| Formula | Symmetry | System | Functional | Remark | Result |
|---|---|---|---|---|---|
| gaseous GaH2(NH2)⁺ | - | doublet, cation of: amidodihydridogallium | ωB97X-D3(BJ) | - | Hirshfeld charge q(Ga) 0.69 e; Hirshfeld net atomic charge of each hydrogen atom bonded only to the central gallium atom -0.04 e; Hirshfeld charge on the NH2 ligand 0.39 e; Hirshfeld atomic spin population of gallium 0.03; spin population (Hirshfeld) of each terminal hydrogen attached to the central gallium 0.02; Hirshfeld spin population on the NH2 ligand 0.93 |
| gas-phase dissociative electron attachment e⁻ + IrCp(N2) → Ir(N2) + Cp⁻ | - | - | B2GP-PLYP-D3(BJ)//ωB97X-D3(BJ) | not checked against measurements | thermochemical reaction threshold ΔE(0 K) 1.79 eV |
| MoCp(CO)2(NO) adsorbed on Mo(110) precovered with 11.4 O per nm² | - | 1.75 nm² cell | rev-vdW-DF2 | this method missed its lab check on clean surfaces; the layer rearranges into a higher form than its reference, and a lower one may exist; an adsorbed state may be short-lived; it may split as it lands; the layer has a lower arrangement that the search missed | change in adsorption energy relative to the clean surface (positive = weaker binding) 3.12 eV |
| Bi adatom on free-standing graphene with a tetravacancy (one C and its three nearest neighbours removed) | - | - | r2SCAN+rVV10 | this method missed its lab check | E_sheet + E_free atom − E_sheet+atom at the most stable site 1.66 eV; penetration transition-state energy vs. free atom 0.47 eV; most favorable site energy measured from bulk bismuth 0.89 eV; energy change on moving one Bi atom from the bulk to the transition state for crossing the sheet 3.01 eV; energy at the global minimum site vs. adatom on the pristine sheet -1.48 eV; relative energy of the pass-through transition state (zero: adatom on pristine sheet) 0.64 eV |
| the reaction 15 CuAl2(s) + Al(CH3CH(CH2)CH3)3(g) → 4 Al4C3(s) + 15 CuAl(s) + 27/2 H2(g) | - | - | optB88-vdW//rev-vdW-DF2 | this method missed its lab check, putting depositions too far uphill | ΔE_rxn (electronic) -2.21 eV; reaction free energy at 200 °C with each gas at 1 bar -11.07 eV; reaction free energy at 300 °C with each gas at 1 bar -12.28 eV; reaction free energy at 400 °C with each gas at 1 bar -13.52 eV |
| wurtzite AlN | No. 186 | indium–vacancy pair moving on the aluminum sublattice, path: the lowest for long-range travel within one plane, charge -3 | hybrid DFT (HSE06) | a rival form or path lies close; not checked against measurements | lowest principal component of the activation elastic dipole tensor, transition state minus the orientation average of the ground state (positive if the crystal expands) -14.6 eV; second-largest eigenvalue of the migration dipole tensor P_sad − ⟨Pgs⟩, ground state averaged over its orientations, positive sign for dilation 0.6 eV; maximum eigenvalue of the elastic dipole difference P_saddle − ⟨Pgs⟩, with ⟨ ⟩ the average over orientations (positive = expansive) 6.0 eV |
| monoclinic ZrO₂ | No. 14 | hydrogen interstitial next to magnesium on the zirconium site, charge -1, C1 symmetry, atom: the defect's H, with 1 O, 1 Mg and 1 Zr as neighbours | DFT (r2SCAN) | - | on-site IFC along the stiffest principal axis (rest of the lattice fixed) 36.8 eV/Å²; intermediate principal value of the onsite force-constant tensor Φii (all other atoms clamped) 4.51 eV/Å²; self-force constant along the softest principal axis with the rest of the lattice frozen 1.89 eV/Å²; EZP(H) − EZP(D) in the harmonic approximation 88 meV |
| amorphous Si₃N₄ with surface densities of 4.3 NH₂ and 4.3 NH per nm² | - | HCOOH adsorbed, supercell area of 1.16 nm² | rev-vdW-DF2//r2SCAN+rVV10 | not checked against measurements; one patch of a glass that a learned potential made; the slab has a lower form | adsorption energy for molecular (undissociated) adsorption, negative if favorable -0.95 eV |
| bare hexagonal La2O3(0001) | - | reaction La* + B(CH3)3(g) → [1 B in La's place]* + La(CH3)3(g) at a top La atom (originally bonded to 6 O), 1.20 nm² cell | ωB97M-V//r2SCAN+rVV10 | not checked against measurements | ΔE_conv 5.89 eV |
| gas-phase reaction Si(NEt2)(OMe)3 → Si(NHEt)(OMe)3 + C2H4 | - | - | transition-state theory on ωB97M-V//PBE0-D3(BJ) | not checked against measurements | log10[k∞(200 °C)/s⁻¹] -18.8; log10[k∞(300 °C)/s⁻¹] -13.2; log10[k∞(400 °C)/s⁻¹] -9.2 |
| gas-phase reaction Al(NEt2)3 + H2S → Al(NEt2)2(SH) + HNEt2 | - | - | transition-state theory on PBE0-D3(BJ) | not checked against measurements; the reactants first form a complex; the barrier from the reactants' complex may be much higher | log10 of the rate per molecule in s⁻¹ at a co-reactant partial pressure of 100 Pa and 200 °C 4.1; log10 of the rate per molecule in s⁻¹ at a co-reactant partial pressure of 100 Pa and 300 °C 3.7; log10 of the rate per molecule in s⁻¹ at a co-reactant partial pressure of 100 Pa and 400 °C 3.4 |
| Si(100)-(2×1), with one H on each dimer atom versus amorphous SiO2 with 4.1 OH per nm² | - | initial uptake of HfCl4 after the inhibitor acetic acid (100 Pa; a layer with a one-molecule gap in each cell wherever it stays), precursor at 10 Pa | transition-state theory on HSE06-D3(BJ)//r2SCAN+rVV10 (no better than guessing on published processes) | r2SCAN+rVV10 missed its lab check on sticking probabilities; first steps on ideal surfaces, not a film's selectivity; one patch of a glass that a learned potential made; the limits are for a further step that takes 1 s or no time; the slab has a lower form; this approach missed its lab check on selectivity; uptake on SiO2 may be too low | lower limit of log₁₀[r_uptake(H-terminated Si)/r_uptake(SiO₂)] at 150 °C -16.4; lower limit of log₁₀[r_uptake(H-terminated Si)/r_uptake(SiO₂)] at 250 °C -13.8; high end of the range of log10(rate of uptake on Si with H termination / rate on SiO₂) at 150 °C -10.7; high end of the range of log10(rate of uptake on Si with H termination / rate on SiO₂) at 250 °C -9.1 |
| aqueous cleavage of the B-O bond of B(OH)2-OSi(OH)3 (a cluster model of borosilicate glass) by NH2OH (by its O) | - | 3 additional explicit water molecules, 1 M etchant, associative pathway, not the lowest path found | r2SCAN-D4/SMD//B3LYP-D4 | this method missed its lab check | overall free-energy barrier ΔG‡ (25 °C, largest climb from the reactants or any earlier minimum) 48.3 kJ mol⁻¹ |
| β-Ga₂O₃ | No. 12 | iron on the gallium site, Wyckoff position 4i, 6-fold coordinated by O, average bond length 2.00 Å | DFT (r2SCAN) | this charge state isn't settled | Bader charge on Fe for defect charge state q = +1 1.85 e |
| gas-phase reaction GaBr3(NHMe2) → GaBr3 + HNMe2 | - | - | PBE0-D3(BJ) | - | length of the Ga-N bond to the dissociating ligand before dissociation 2.059 angstrom; total Wiberg-Mayer bond order to the leaving ligand 0.46; relaxed force constant of the bond that breaks 128 N/m; Bader charge of the leaving ligand in the reactant 0.16 e; De to unrelaxed fragments 191 kJ mol⁻¹ |
| In-Ga-O in the amorphous phase (In:Ga at. ratio 2:1) | - | Ga atom (bonded to 6 O; 3.44 Å from the defect) at an O vacancy (charge +2; the missing O was bonded to 2 In and 2 Ga; nearest metals Ga at 2.2 Å, In at 2.6 Å, In at 2.7 Å, Ga at 2.7 Å and Ga at 3.4 Å) | DFT (r2SCAN) | not checked against measurements; a learned potential made the glass; without the cell's charged background, about 0.2 eV higher per unit of positive charge; with the core hole its sign may differ | Ga 1s BE shift (initial state only) vs. mean Ga BE of the defect-free film 0.07 eV; initial-state Ga 1s core-level binding energy shift relative to the same atom in the defect-free structure 0.06 eV |
| Si substituting for Ru at the coincidence interface of RuAl(110) with Si-terminated 3C-SiC(111) | - | site of lowest segregation energy, one solute atom per 1.64 nm², near-coincidence match of 13:20 surface cells, in-plane rotation 16.1°, misfit accommodated by straining SiC 0.8% and -1.3% | DFT (r2SCAN) | an idealized interface, with no sites tried inside the SiC; the host has moments that may be an artifact | shortest Si-Al distance from the solute 2.52 angstrom; shortest Si-Ru distance from the solute 2.52 angstrom; r_min(Si–Si) measured from the solute 2.78 angstrom; shortest Si-C distance from the solute 3.46 angstrom; q_Bader of the Si solute -0.61 e; Hirshfeld magnetic moment of the Si solute 0.00 μB |
| SiO₂ glass of ordinary density modelled by the bond-switching method | - | one Ne atom | rev-vdW-DF2 on r2SCAN+rVV10 geometries | not checked against measurements; the glass is a bond-switching model | energy of solution at the energetically preferred site (w.r.t. the free gas, negative means bound, median of 5 model cells) -0.11 eV |
| splitting of CH₃NH₂* into co-products CH₃* and NH₂* on the (10-15) face of ruthenium | - | - | optB88-vdW//rev-vdW-DF2 | the same calculation in rev-vdW-DF2 missed its lab check | reaction barrier measured from the adsorbed reactant 1.71 eV; transition-state energy referenced to the vapour-phase reactant 0.15 eV |
| MoP | P-6m2 | free-standing 0.49 nm thick (11-20) film, 3 atomic layers | DFT (r2SCAN) | not checked against measurements | excess energy with respect to bulk at 0 K 0.870 eV atom⁻¹; effective surface energy γ_eff at 0 K (excess energy per nominal area) 2.35 J m⁻² |
| a 6-atom Al cluster on monolayer MoS2 | - | unreacted with the surface | DFT (PBEsol) | the same calculation in r2SCAN+rVV10 missed its lab check; a larger cell may hold a lower, longer shape | energy of the heaped or upright form less the flat-lying form -0.76 eV |
| SiC | P63mc | Ti on Si's site at the C core of the basal 90° Shockley partial, 4H polytype, Burgers vector 1/3⟨1-100⟩, line along ⟨11-20⟩, glide plane (0001), core structure: glide set, with the single-period reconstruction, one defect per 12.3 Å of line | HSE06 on r2SCAN geometries | the same calculation in r2SCAN missed its lab check in Si | binding energy to the dislocation (positive = attractive) at a Fermi level 0.51 eV above the VBM 1.11 eV; binding energy to the dislocation (positive = attractive) at a Fermi level 2.61 eV above the VBM 1.50 eV |
| Sn-doped polar orthorhombic Hf₀.₅Zr₀.₅O₂ (Pca2₁) with Sn on 6.25% of cation sites | - | (001) thin film under -2% epitaxial strain, equal biaxial, one Hf₁₅Zr₁₅Sn₂O₆₄ SQS supercell, single-domain, Cartesian 1 along the longest lattice vector of the polar cell, 3 along +P with fluorite as the zero of polarization | DFT (r2SCAN) | not checked against measurements | elastic constant C44 96 GPa; elastic constant C55 97 GPa; elastic constant C66 147 GPa |
| the gas-phase ligand exchange WF6 + BCl3 → WClF5 + BCl2F | - | - | r2SCAN-D4//ωB97X-D3(BJ) | not checked against measurements | H(TS) − ΣH(isolated starting reactants) at 298 K for step 1 of 2 on the singlet path 74.7 kJ mol⁻¹ |